DFT results

orthorhombic ScZr2As in Cmcm, #63 was studied in r2SCAN+D3(BJ), where its ΔE_f equals -0.8 eV per atom.

cubic LaNbCo4 in F-43m, #216 was studied in WC, where its computed bandgap equals 0.0 eV.

monoclinic Cs2PbZn2S4 in C2/m, #12 was studied in hybrid DFT (HSE06), where its ΔE_f equals -1.0 eV per atom.

tetragonal MnNi6In in P4/mmm, #123 was studied in DFT (PBEsol), where its volume per atom equals 12 Å³ per atom.

Within DFT (PBEsol), tetragonal Ta5Nb4 in I4/mmm, #139 (-3% uniaxial strain along [001]) is found to have a DOS within ~0.2 eV of E_F of 1.356 states/eV per atom, a total energy per atom referenced to zero strain of 7.932 meV per atom and a uniaxial tensile stress (negative in compression) of -4.889 GPa.

C4H12P10S8 in P-1 was studied in rVV10 (remark: without LO-TO splitting), where its ω_max(Γ) equals 2594 1/cm.

InLaPd2 in R-3m was studied in r2SCAN-L, where its DOS within ~0.2 eV of E_F equals 0.546 states/eV per atom and its mean Fermi velocity ⟨v_F⟩ equals 5.671 10⁵ m/s.

Within WC, Mn3Si4 in I4/mmm (spins ferromagnetic) is found to have a DOS within ~0.4 eV of E_F of 0.629 states/eV per atom.